DFT results

Task: estimate the DFT (r2SCAN) result for an In atom (bonded to 5 O; 3.72 Å from the defect) at interstitial H (charge -1; as H on metal; nearest metals Zn at 1.6 Å, Zn at 1.8 Å, Ga at 2.5 Å, Zn at 3.1 Å and In at 3.2 Å) in amorphous In-Ga-Zn oxide (In:Ga:Zn = 1:3:6) (remark: such values missed their lab check, which had only other elements; a learned potential made the glass; usually not the lowest form at this charge).
Answer: quadrupole coupling C_Q of ¹¹⁵In 170 MHz and field-gradient asymmetry η 0.54

Task: estimate the HSE06 on r²SCAN geometries result for an In atom (bonded to 6 O; 2.62 Å from the defect) at interstitial H (charge +1; as a hydroxyl; nearest metals Ga at 2.3 Å, Ga at 2.6 Å, In at 2.6 Å, In at 3.0 Å and Ga at 3.0 Å) in amorphous oxide with a metal composition of In:Ga:Zn = 2:3:1 (remark: such values missed their lab check, which had only other elements; a learned potential made the glass).
Answer: quadrupole coupling C_Q of ¹¹⁵In -351 MHz

Task: estimate the DFT (r2SCAN) result for an In atom (bonded to 5 O; 3.43 Å from the defect) at an O vacancy (charge +2; the missing O was bonded to 2 In and 1 Zn; nearest metals Zn at 1.7 Å, In at 2.5 Å, In at 2.6 Å, In at 3.4 Å and In at 3.5 Å) in amorphous oxide with a metal composition of In:Ga:Zn = 10:1:1 (remark: such values missed their lab check, which had only other elements; a learned potential made the glass).
Answer: quadrupole coupling C_Q of ¹¹⁵In 208 MHz and field-gradient asymmetry η 0.20

Task: estimate the HSE06 on r²SCAN geometries result for an In atom (bonded to 6 O; to 5 O without the defect; 2.85 Å from the defect) at interstitial H (charge -1; as a hydroxyl; nearest metals Ga at 2.4 Å, Zn at 2.4 Å, In at 2.5 Å, In at 2.8 Å and Ga at 3.3 Å) in amorphous phase of InGaZnO4 (3 K/ps quench) (remark: such values missed their lab check, which had only other elements; a learned potential made the glass; it may ionize in a larger cell; metals trap two of the electrons, and in HSE06 such forms are almost never as stable as charge +1; includes a lasting rearrangement of the glass).
Answer: quadrupole coupling C_Q of ¹¹⁵In -203 MHz

Q: What does DFT (r2SCAN) give for an In atom (bonded to 5 O; 2.61 Å from the defect) at interstitial H (charge +1; as a hydroxyl; nearest metals In at 2.6 Å, In at 2.7 Å, In at 2.7 Å, Zn at 2.8 Å and In at 2.9 Å) in amorphous ternary oxide containing indium and zinc in a mole ratio of 2 to 1 (remark: such values missed their lab check, which had only other elements; a learned potential made the glass; includes a lasting rearrangement of the glass)?
A: The quadrupole coupling C_Q of ¹¹⁵In is 147 MHz and the field-gradient asymmetry η is 0.27.

Task: estimate the LAK on r²SCAN geometries result for an In atom (bonded to 6 O; 3.80 Å from the defect) at an O vacancy with one H 2.9 Å away (charge -1; as H on metal; the missing O was bonded to 3 In and 1 Zn; the metals nearest to the vacant site are In at 1.9 Å, In at 2.1 Å, Zn at 2.2 Å, In at 2.2 Å and In at 3.6 Å) in amorphous oxide with a metal composition of In:Ga:Zn = 4:1:1 (remark: such values missed their lab check, which had only other elements; a learned potential made the glass; it may ionize in a larger cell; metals trap two of the electrons, and in HSE06 such forms are almost never as stable as charge +1).
Answer: quadrupole coupling C_Q of ¹¹⁵In 358 MHz

Q: What does HSE06 on r²SCAN geometries give for an In atom (bonded to 5 O at 2.04 to 2.23 Å) (the lower in coupling of 2 such) in amorphous ternary oxide containing indium and zinc in a mole ratio of 5 to 1 (pristine structure from quench run 5) (remark: such values missed their lab check, which had only other elements; a learned potential made the glass)?
A: The quadrupole coupling C_Q of ¹¹⁵In is 65 MHz.

Q: What does HSE06 on r²SCAN geometries give for an In atom (bonded to 5 O; to 6 O without the defect; 2.90 Å from the defect) at interstitial H (charge -1; as a hydroxyl; nearest metals Ga at 2.5 Å, In at 2.6 Å, Ga at 2.8 Å, In at 2.9 Å and Ga at 2.9 Å) in amorphous ternary oxide containing indium and gallium in a mole ratio of 1 to 2 (remark: such values missed their lab check, which had only other elements; a learned potential made the glass; metals trap two of the electrons, and in HSE06 such forms are almost never as stable as charge +1; includes a lasting rearrangement of the glass)?
A: The quadrupole coupling C_Q of ¹¹⁵In is 168 MHz.

Q: What does HSE06 on r²SCAN geometries give for an In atom (bonded to 6 O at 2.09 to 2.35 Å) in amorphous oxide with a metal composition of In:Ga:Zn = 5:1:6 (pristine structure from quench run 5) (remark: such values missed their lab check, which had only other elements; a learned potential made the glass)?
A: The quadrupole coupling C_Q of ¹¹⁵In is -174 MHz.

Task: estimate the HSE06 on r²SCAN geometries result for an In atom (bonded to 7 O at 2.10 to 2.62 Å) in amorphous oxide with a metal composition of In:Ga:Zn = 3:2:1 (pristine structure from quench run 4) (remark: such values missed their lab check, which had only other elements; a learned potential made the glass).
Answer: quadrupole coupling C_Q of ¹¹⁵In -338 MHz

Task: estimate the HSE06 on r²SCAN geometries result for an In atom (bonded to 6 O and 1 H; to 5 O without the defect; 2.15 Å from the defect) at interstitial H (charge -1; as H on metal; nearest metals In at 1.8 Å, In at 2.1 Å, Ga at 2.7 Å, In at 3.2 Å and Ga at 3.4 Å) in amorphous ternary oxide containing indium and gallium in a mole ratio of 1 to 1 (remark: such values missed their lab check, which had only other elements; a learned potential made the glass; usually not the lowest form at this charge; includes a lasting rearrangement of the glass).
Answer: quadrupole coupling C_Q of ¹¹⁵In 188 MHz

Q: What does HSE06 on r²SCAN geometries give for an In atom (bonded to 5 O; to 4 O without the defect; 3.85 Å from the defect) at interstitial H (charge -1; as a hydroxyl; nearest metals Ga at 2.5 Å, In at 2.6 Å, In at 2.6 Å, Ga at 2.6 Å and In at 3.1 Å) in amorphous oxide with a metal composition of In:Ga:Zn = 3:1:1 (remark: such values missed their lab check, which had only other elements; a learned potential made the glass; metals trap two of the electrons, and in HSE06 such forms are almost never as stable as charge +1)?
A: The quadrupole coupling C_Q of ¹¹⁵In is -136 MHz.

Q: What does LAK on r²SCAN geometries give for an In atom (neighbours O at 2.02, 2.06, 2.06, 2.15 and 2.47 Å; nearest metal In at 3.31 Å; 3.27 Å from the defect) at interstitial H (charge +1; as a hydroxyl; nearest metals In at 2.6 Å, In at 2.7 Å, In at 3.1 Å, In at 3.3 Å and In at 3.4 Å) in amorphous In2O3 (remark: such values missed their lab check, which had only other elements; a learned potential made the glass; includes a lasting rearrangement of the glass)?
A: The quadrupole coupling C_Q of ¹¹⁵In is 246 MHz and the field-gradient asymmetry η is 0.82.

Task: estimate the DFT (r2SCAN) result for an In atom (bonded to 6 O; 3.61 Å from the defect) at an O vacancy (charge 0; the missing O was bonded to 2 In and 1 Zn; nearest metals Zn at 1.3 Å, In at 2.1 Å, In at 2.2 Å, Ga at 2.9 Å and Ga at 3.0 Å) in amorphous oxide with a metal composition of In:Ga:Zn = 2:1:3 (remark: such values missed their lab check, which had only other elements; a learned potential made the glass).
Answer: quadrupole coupling C_Q of ¹¹⁵In -220 MHz and field-gradient asymmetry η 0.57

Q: What does DFT (r2SCAN) give for an In atom (bonded to 4 O; 3.68 Å from the defect) at an O vacancy holding two H (charge +2; as one H on metal and a hydroxyl; the missing O was bonded to 1 In and 3 Zn; nearest metals Zn at 1.7 Å, In at 1.9 Å, Zn at 2.2 Å, Zn at 2.7 Å and In at 3.3 Å) in amorphous ternary oxide containing indium and zinc in a mole ratio of 1 to 2 (remark: such values missed their lab check, which had only other elements; a learned potential made the glass; the sign means little, as η is near 1)?
A: The quadrupole coupling C_Q of ¹¹⁵In is 181 MHz and the field-gradient asymmetry η is 0.97.

Q: What does LAK on r²SCAN geometries give for an In atom (bonded to 6 O; 3.86 Å from the defect) at interstitial H (charge -1; as a hydroxyl; nearest metals Zn at 2.6 Å, Zn at 2.7 Å, In at 2.7 Å, Ga at 3.0 Å and Zn at 3.2 Å) in amorphous oxide with a metal composition of In:Ga:Zn = 2:1:2 (remark: such values missed their lab check, which had only other elements; a learned potential made the glass; it may ionize in a larger cell; metals trap two of the electrons, and in HSE06 such forms are almost never as stable as charge +1; includes a lasting rearrangement of the glass)?
A: The quadrupole coupling C_Q of ¹¹⁵In is 118 MHz.

Task: estimate the DFT (r2SCAN) result for an In atom (bonded to 6 O at 2.11 to 2.31 Å) in amorphous ternary oxide containing indium and gallium in a mole ratio of 3 to 1 (pristine structure from quench run 8) (remark: such values missed their lab check, which had only other elements; a learned potential made the glass).
Answer: quadrupole coupling C_Q of ¹¹⁵In 127 MHz and field-gradient asymmetry η 0.35

Q: What does LAK on r²SCAN geometries give for an In atom (bonded to 4 O; to 5 O without the defect; 2.14 Å from the defect) at an O vacancy holding one H (charge -1; as H on metal; the missing O was bonded to 2 In and 2 Zn; nearest metals Zn at 1.7 Å, Zn at 2.0 Å, In at 2.1 Å, In at 2.1 Å and In at 3.1 Å) in amorphous oxide with a metal composition of In:Ga:Zn = 1:1:2 (remark: such values missed their lab check, which had only other elements; a learned potential made the glass; it may ionize in a larger cell; metals trap two of the electrons, and in HSE06 such forms are almost never as stable as charge +1)?
A: The quadrupole coupling C_Q of ¹¹⁵In is -178 MHz.

Task: estimate the LAK on r²SCAN geometries result for an In atom (bonded to 4 O; 3.06 Å from the defect) at interstitial H (charge +1; as a hydroxyl; nearest metals In at 2.5 Å, Ga at 2.5 Å, Zn at 2.9 Å, In at 2.9 Å and In at 3.1 Å) in amorphous oxide with a metal composition of In:Ga:Zn = 5:1:3 (remark: such values missed their lab check, which had only other elements; a learned potential made the glass; includes a lasting rearrangement of the glass).
Answer: quadrupole coupling C_Q of ¹¹⁵In 250 MHz

Task: estimate the DFT (r2SCAN) result for an In atom (bonded to 6 O at 2.11 to 2.26 Å) in amorphous ternary oxide containing indium and gallium in a mole ratio of 2 to 1 (pristine structure from quench run 3) (remark: such values missed their lab check, which had only other elements; a learned potential made the glass).
Answer: quadrupole coupling C_Q of ¹¹⁵In 149 MHz and field-gradient asymmetry η 0.73

Q: What does LAK on r²SCAN geometries give for an In atom (bonded to 5 O; 2.99 Å from the defect) at an O vacancy (charge 0; the missing O was bonded to 1 In and 2 Zn; nearest metals Zn at 1.6 Å, Zn at 1.7 Å, In at 1.8 Å, Zn at 2.8 Å and In at 3.0 Å) in amorphous oxide with a metal composition of In:Ga:Zn = 1:1:4 (remark: such values missed their lab check, which had only other elements; a learned potential made the glass)?
A: The quadrupole coupling C_Q of ¹¹⁵In is 194 MHz.

Task: estimate the DFT (r2SCAN) result for an In atom (bonded to 5 O; 2.84 Å from the defect) at interstitial H (charge -1; as H on metal; nearest metals In at 1.8 Å, Ga at 2.2 Å, Ga at 2.5 Å, Ga at 2.7 Å and In at 2.8 Å) in amorphous oxide with a metal composition of In:Ga:Zn = 1:4:1 (remark: such values missed their lab check, which had only other elements; a learned potential made the glass; usually not the lowest form at this charge; includes a lasting rearrangement of the glass).
Answer: quadrupole coupling C_Q of ¹¹⁵In -189 MHz and field-gradient asymmetry η 0.34